{"compound": "bare Pt(111)", "system": "reaction Hf(NMe2)4 → C8H23HfN4* + H* (by C-H scission; Hf(NMe2)4 = tetrakis(dimethylamido)hafnium) at a full inhibitor layer of acetic acid (bound by AcOH → C2H3O2* + ½ H2; 7.2 per nm²), 1.67 nm² cell, gas at 10 Pa", "method": "transition-state theory on optB88-vdW//r²SCAN+rVV10", "remark": "not checked against measurements; a product has no bond to the surface, and might desorb; an inhibitor lifts off the surface, over an unknown barrier; an unconfirmed saddle; includes a rearrangement of the surface; the inhibitors move aside, over an unknown barrier; with estimated vibrations", "log10(k_rev/s⁻¹) at 250 °C": -0.9}
{"compound": "a-SiO2 with an OH site density of 4.1 sites/nm²", "system": "reaction O-H* + Cu(dmap)2 → O-Cu(dmap)* + Hdmap (Cu(dmap)2 = bis(1-dimethylamino-2-propoxo)copper) at a full inhibitor layer of (dimethylamino)trimethylsilane (bound by SiMe3(NMe2) + H* → SiC3H9* + C2H7N; 2.8 per nm²), 1.45 nm² supercell, gas pressure 10 Pa", "method": "transition-state theory on r²SCAN+rVV10", "remark": "not checked against measurements; one patch of a glass that a learned potential made; the slab has a lower form; with estimated vibrations", "log10(k_rev/s⁻¹) at 250 °C": 7.9, "lg of the reactive collision probability at the surface at 250 °C": -22.6}
{"compound": "bare copper(100)", "system": "reaction Ru(EtCp)2 → C14H17Ru* + H* (by C-H scission; Ru(EtCp)2 = bis(ethylcyclopentadienyl)ruthenium) at a full inhibitor layer of butanethiol (bound by BuSH → C4H9S* + ½ H2; 5.9 per nm²), less one molecule per cell,, 1.01 nm² supercell, gas pressure 10 Pa", "method": "transition-state theory on optB88-vdW//r²SCAN+rVV10", "remark": "not checked against measurements; a higher saddle may lie on the way; a surface atom is drawn up, over an unknown barrier; the reference layer relaxed to a lower form; with estimated vibrations", "log10(k_rev/s⁻¹) at 250 °C": 4.7}
{"compound": "AlN(0001), with NH2 on three in four of the top Al atoms and NH3 on the rest, carrying the product of N-H* + MoO2(acac)2 → N-MoO(OH)(acac)2*", "system": "reaction MoO(OH)(acac)2* + H2 → MoHO(OH)(acac)* + Hacac, 1.00 nm² supercell, gas pressure 10 Pa", "method": "transition-state theory on HSE06-D3(BJ)//r²SCAN+rVV10", "remark": "not checked against measurements; an unconfirmed saddle; the polar slab has an unscreened field; the precursor's own reaction is doubtful; the saddle covers only part of the step; with estimated vibrations", "log10(k_rev/s⁻¹) at 250 °C": 3.9, "lg of the reactive collision probability at the surface at 250 °C": -10.0}
{"compound": "bare C54-phase TiSi2(001)", "system": "reaction C4H9S* → C4H9* + S* at a full inhibitor layer of butanethiol (bound by BuSH → C4H9S* + H*; 5.1 per nm²), surface cell area 1.57 nm²", "method": "transition-state theory on r²SCAN+rVV10", "remark": "this method missed its lab check on layers' densities and losses; the products may lie far above their lowest places; the slab has a lower form; with estimated vibrations", "log10(k_rev/s⁻¹) at 250 °C": 9.0}
{"compound": "hydroxylated monoclinic ZrO2(-111) with 4.5 bridging OH nm⁻²", "system": "reaction Ru(acac)2(CO)2 → Ru(acac)(CO)2* + acac* (Ru(acac)2(CO)2 = bis(acetylacetonato)dicarbonylruthenium), 1.33 nm² supercell, gas pressure 10 Pa", "method": "transition-state theory on HSE06-D3(BJ)//r²SCAN+rVV10", "remark": "r2SCAN+rVV10 missed its lab check on sticking probabilities; a higher saddle may lie on the way", "log10(k_rev/s⁻¹) at 250 °C": 0.2}
{"compound": "bare Ru(0001)", "system": "reaction C4H7O2* → C4H7O* + O* at a full inhibitor layer of butanoic acid (bound by nPrCOOH → C4H7O2* + ½ H2; 6.3 per nm²), 1.57 nm² cell", "method": "transition-state theory on optB88-vdW//r²SCAN+rVV10", "remark": "r2SCAN+rVV10 missed its lab check on layers' densities and losses; the products may lie far above their lowest places; with estimated vibrations", "log10(k_rev/s⁻¹) at 250 °C": 9.2}
{"compound": "pristine TiN(100)", "system": "reaction SiH3(NSi2H6) → SiH2(NSi2H6)* + H* at a full inhibitor layer of butanethiol (bound by BuSH → C4H9S* + ½ H2; 5.6 per nm²), less one molecule per cell,, 1.78 nm² supercell, gas pressure 10 Pa", "method": "transition-state theory on optB88-vdW//r²SCAN+rVV10", "remark": "not checked against measurements; the reference layer relaxed to a lower form; with estimated vibrations", "log10(k_rev/s⁻¹) at 250 °C": 2.6, "lg of the reactive collision probability at the surface at 250 °C": -18.4}
{"compound": "non-crystalline HfO2 with an areal fluorine density of 6.7 atoms nm⁻²", "system": "reaction F* + HfCl4 → Cl* + HfFCl3, 1.19 nm² supercell, gas pressure 10 Pa", "method": "transition-state theory on rev-vdW-DF2//r²SCAN+rVV10", "remark": "this method missed its lab check on sticking probabilities; one patch of a glass that a learned potential made; the saddle may be that of another motion; the slab has a lower form", "log10(k_rev/s⁻¹) at 250 °C": 8.1}
{"compound": "bare tungsten(110)", "system": "reaction Hf(NMe2)4 → C8H23HfN4* + H* (by C-H scission; Hf(NMe2)4 = tetrakis(dimethylamido)hafnium) at a full inhibitor layer of FC6H4NH2 (bound by FC6H4NH2 → C6H5NF* + ½ H2; 2.7 per nm²), 1.48 nm² supercell, gas pressure 10 Pa", "method": "transition-state theory on rev-vdW-DF2//r²SCAN+rVV10", "remark": "not checked against measurements; a product has no bond to the surface, and might desorb; other bonds change too; with estimated vibrations", "log10(k_rev/s⁻¹) at 250 °C": -0.6}
{"compound": "bare molybdenum(110)", "system": "reaction MoF6 → MoF4* + F* + F* at a full inhibitor layer of butanal (bound by butanal → C4H7O* + ½ H2; 5.9 per nm²), less one molecule per cell,, 1.54 nm² supercell, gas pressure 10 Pa", "method": "transition-state theory on rev-vdW-DF2//r²SCAN+rVV10", "remark": "not checked against measurements; from a constrained structure, not a true saddle; the inhibitors move aside, over an unknown barrier; the rate leaves out the wait in a deeper state, so may be far too fast; the top may be a constrained point on the way into the layer; with estimated vibrations", "log10(k_rev/s⁻¹) at 400 °C": 2.0, "lg of the reactive collision probability at the surface at 400 °C": -1.0}
{"compound": "bare β-Mo2N(001)", "system": "reaction HfCl4 → HfCl3* + Cl*, 1.44 nm² supercell, gas pressure 10 Pa", "method": "transition-state theory on rev-vdW-DF2//r²SCAN+rVV10", "remark": "this method missed its lab check on sticking probabilities; its electronic state is in doubt; r2SCAN+rVV10's magnetism here may be an artefact; the product is barely a minimum; the slab has a lower form", "log10(k_rev/s⁻¹) at 250 °C": 12.6}